K2IrTe3O12 (C2/m) was studied in r2SCAN meta-GGA, where its electron effective mass at 11° from the normal to the bc plane equals 12 m_0 and its electron m* (∥ b) equals 34 m_0.